We ran r2SCAN+rVV10 on the reaction BH3(g) + Cl* → BH2* + HCl(g) (exchange with a surface group; the two bonds swap partners) at a surface Ge atom on Cl-covered Ge(110) (1.36 nm² cell) (remark: includes the strain of a crowded layer) and found that its formed B-Ge bond length in the final state (FS) is 2.10 Å.